{"formula": "MgTi2Ga2", "sg": "P4/mbm, #127", "xc": "r²SCAN", "occupation n_3d per Ti atom": 3.0, "barycentre of the filled part of the Ti 3d band referenced to the Fermi energy [eV]": -1.56, "occupation n_4s per Ga atom": 1.2, "barycentre of the filled part of the Ga 4s band referenced to the Fermi energy [eV]": -7.05, "occupation n_4p per Ga atom": 2.8, "barycentre of the filled part of the Ga 4p band referenced to the Fermi energy [eV]": -2.91}
{"formula": "ordered Zr0.8Ti0.2Ru", "sg": "P4/mmm, #123", "xc": "r²SCAN", "occupation n_4d per Zr atom": 2.9, "barycentre of the filled part of the Zr 4d band referenced to the Fermi energy [eV]": -3.00, "occupation n_3d per Ti atom": 2.7, "barycentre of the filled part of the Ti 3d band referenced to the Fermi energy [eV]": -2.63, "occupation n_4d per Ru atom": 7.4, "barycentre of the filled part of the Ru 4d band referenced to the Fermi energy [eV]": -2.85}
{"formula": "MgSn(AsO4)2", "sg": "C2/m, #12", "xc": "r²SCAN", "occupation n_4p per As atom": 1.2, "centroid of the occupied As 4p PDOS (E_VBM = 0) [eV]": -5.12, "occupation n_2p per O atom": 5.0, "centroid of the occupied O 2p PDOS (E_VBM = 0) [eV]": -2.93}
{"formula": "InGe6Te8", "sg": "R-3", "xc": "r2SCAN+rVV10", "occupation n_5s per In atom": 1.1, "barycentre of the filled part of the In 5s band referenced to the Fermi energy [eV]": -5.69, "occupation n_5p per In atom": 1.8, "occupation n_4s per Ge atom": 1.7, "barycentre of the filled part of the Ge 4s band referenced to the Fermi energy [eV]": -7.48, "occupation n_4p per Ge atom": 2.3}
{"formula": "LiTaH4", "sg": "P4/mmm, #123", "xc": "r²SCAN", "occupation n_5d per Ta atom": 4.1, "barycentre of the filled part of the Ta 5d band referenced to the Fermi energy [eV]": -3.44, "occupation n_1s per H atom": 1.2, "barycentre of the filled part of the H 1s band referenced to the Fermi energy [eV]": -5.52}
{"formula": "Pb2CrO4(TeO3)", "sg": "P21/c, #14", "xc": "r²SCAN", "occupation n_6s per Pb atom": 1.9, "centroid of the occupied Pb 6s PDOS (E_VBM = 0) [eV]": -5.31, "occupation n_6p per Pb atom": 0.9, "centroid of the occupied Pb 6p PDOS (E_VBM = 0) [eV]": -3.04, "occupation n_3d per Cr atom": 3.9, "centroid of the occupied Cr 3d PDOS (E_VBM = 0) [eV]": -4.18}
{"formula": "C13H15ClO", "sg": "P-1, #2", "xc": "r2SCAN+rVV10", "occupation n_3p per Cl atom": 5.1, "centroid of the occupied Cl 3p PDOS (E_VBM = 0) [eV]": -3.29}
{"formula": "ZnPt(CN)6", "sg": "Fm-3m, #225", "xc": "r²SCAN", "occupation n_3d per Zn atom": 10, "centroid of the occupied Zn 3d PDOS (E_VBM = 0) [eV]": -2.80, "occupation n_5d per Pt atom": 8.2, "centroid of the occupied Pt 5d PDOS (E_VBM = 0) [eV]": -4.36, "occupation n_2p per C atom": 2.5, "centroid of the occupied C 2p PDOS (E_VBM = 0) [eV]": -2.43}
{"formula": "Sc3Pd4Ga2", "sg": "C2/m, #12", "xc": "r²SCAN", "occupation n_4p per Ga atom": 2.5, "barycentre of the filled part of the Ga 4p band referenced to the Fermi energy [eV]": -2.84}
{"formula": "LaRhAuGa2", "sg": "P4/nmm, #129", "xc": "r²SCAN", "occupation n_5d per La atom": 2.0, "barycentre of the filled part of the La 5d band referenced to the Fermi energy [eV]": -2.56, "occupation n_4f per La atom": 0.2, "barycentre of the filled part of the La 4f band referenced to the Fermi energy [eV]": -1.78, "occupation n_4d per Rh atom": 8.4, "barycentre of the filled part of the Rh 4d band referenced to the Fermi energy [eV]": -2.44}
{"formula": "Mn2HfSnO6", "sg": "R3, #146", "xc": "r2SCAN+U", "occupation n_5p per Sn atom": 0.9, "centroid of the occupied Sn 5p PDOS (E_VBM = 0) [eV]": -5.06, "occupation n_2p per O atom": 5.1, "centroid of the occupied O 2p PDOS (E_VBM = 0) [eV]": -3.34}
{"formula": "Cd3Te2Se", "sg": "Cc, #9", "xc": "r2SCAN+rVV10", "occupation n_4d per Cd atom": 10, "centroid of the occupied Cd 4d PDOS (E_VBM = 0) [eV]": -8.21, "occupation n_5s per Te atom": 1.9, "centroid of the occupied Te 5s PDOS (E_VBM = 0) [eV]": -10.69, "occupation n_5p per Te atom": 5.1, "centroid of the occupied Te 5p PDOS (E_VBM = 0) [eV]": -1.88}
{"formula": "Ag2Pb3Bi7Cu3S16", "sg": "P21/m", "xc": "r²SCAN", "occupation n_4d per Ag atom": 9.8, "centroid of the occupied Ag 4d PDOS (E_VBM = 0) [eV]": -3.86, "occupation n_6s per Pb atom": 1.9, "centroid of the occupied Pb 6s PDOS (E_VBM = 0) [eV]": -7.99, "occupation n_6p per Pb atom": 1.5, "occupation n_6s per Bi atom": 2.0}
{"formula": "Cd3AsI3", "sg": "Pm, #6", "xc": "r2SCAN+rVV10", "occupation n_5p per I atom": 5.6, "centroid of the occupied I 5p PDOS (E_VBM = 0) [eV]": -2.44}
{"formula": "LiBa2GaSe4", "sg": "P21/m, #11", "xc": "r2SCAN+rVV10", "occupation n_5p per Ba atom": 6.0, "centroid of the occupied Ba 5p PDOS (E_VBM = 0) [eV]": -12.51, "occupation n_4s per Ga atom": 1.0, "centroid of the occupied Ga 4s PDOS (E_VBM = 0) [eV]": -7.29, "occupation n_4p per Ga atom": 1.8, "occupation n_4p per Se atom": 5.1}
{"formula": "C14H14I2N2O2Pt", "sg": "P21/c, #14", "xc": "r2SCAN+rVV10", "occupation n_2p per N atom": 3.1, "centroid of the occupied N 2p PDOS (E_VBM = 0) [eV]": -5.99, "occupation n_1s per H atom": 0.6, "centroid of the occupied H 1s PDOS (E_VBM = 0) [eV]": -6.23, "occupation n_5d per Pt atom": 8.6, "centroid of the occupied Pt 5d PDOS (E_VBM = 0) [eV]": -1.97}
{"formula": "AuIrSe2", "sg": "R-3m", "xc": "r²SCAN", "occupation n_5d per Au atom": 9.6, "centroid of the occupied Au 5d PDOS (E_VBM = 0) [eV]": -3.13, "occupation n_5d per Ir atom": 7.7, "centroid of the occupied Ir 5d PDOS (E_VBM = 0) [eV]": -2.56, "occupation n_4p per Se atom": 4.3, "centroid of the occupied Se 4p PDOS (E_VBM = 0) [eV]": -4.04}
{"formula": "Ag3AlF6", "sg": "Fm-3m", "xc": "r²SCAN", "occupation n_4d per Ag atom": 10, "centroid of the occupied Ag 4d PDOS (E_VBM = 0) [eV]": -2.02, "occupation n_3p per Al atom": 0.5, "centroid of the occupied Al 3p PDOS (E_VBM = 0) [eV]": -5.80, "occupation n_2p per F atom": 5.7, "centroid of the occupied F 2p PDOS (E_VBM = 0) [eV]": -4.67}
{"formula": "La3Rh4In4", "sg": "Immm, #71", "xc": "r²SCAN", "occupation n_5d per La atom": 2.0, "barycentre of the filled part of the La 5d band referenced to the Fermi energy [eV]": -2.34, "occupation n_4f per La atom": 0.2, "barycentre of the filled part of the La 4f band referenced to the Fermi energy [eV]": -1.51, "occupation n_4d per Rh atom": 8.5, "barycentre of the filled part of the Rh 4d band referenced to the Fermi energy [eV]": -2.04}
{"formula": "Tl2HgReCl8", "sg": "P-1, #2", "xc": "r2SCAN+rVV10", "occupation n_6s per Tl atom": 2.0, "centroid of the occupied Tl 6s PDOS (E_VBM = 0) [eV]": -3.46, "occupation n_6p per Tl atom": 0.8, "occupation n_5d per Hg atom": 9.9, "centroid of the occupied Hg 5d PDOS (E_VBM = 0) [eV]": -6.67, "occupation n_5d per Re atom": 5.0}
{"formula": "Ca2LaMg", "sg": "P4mm, #99", "xc": "r²SCAN", "occupation n_5d per La atom": 2.8, "barycentre of the filled part of the La 5d band referenced to the Fermi energy [eV]": -0.92, "occupation n_4f per La atom": 0.1, "barycentre of the filled part of the La 4f band referenced to the Fermi energy [eV]": -0.56}
{"formula": "TmPd2Ge", "sg": "Pnma, #62", "xc": "r²SCAN", "occupation n_5d per Tm atom": 1.9, "barycentre of the filled part of the Tm 5d band referenced to the Fermi energy [eV]": -2.93, "occupation n_4d per Pd atom": 9.3, "barycentre of the filled part of the Pd 4d band referenced to the Fermi energy [eV]": -3.61, "occupation n_4s per Ge atom": 1.3, "barycentre of the filled part of the Ge 4s band referenced to the Fermi energy [eV]": -9.55}
{"formula": "C15H11I2MnN3", "sg": "C2/c, #15", "xc": "r2SCAN+rVV10", "occupation n_1s per H atom": 0.6, "centroid of the occupied H 1s PDOS (E_VBM = 0) [eV]": -6.79, "occupation n_5p per I atom": 5.6, "centroid of the occupied I 5p PDOS (E_VBM = 0) [eV]": -1.48}
{"formula": "KRhO2", "sg": "P63/mmc, #194", "xc": "r²SCAN", "occupation n_3p per K atom": 5.9, "centroid of the occupied K 3p PDOS (E_VBM = 0) [eV]": -14.10, "occupation n_4d per Rh atom": 7.3, "centroid of the occupied Rh 4d PDOS (E_VBM = 0) [eV]": -2.39, "occupation n_2p per O atom": 4.9, "centroid of the occupied O 2p PDOS (E_VBM = 0) [eV]": -4.26}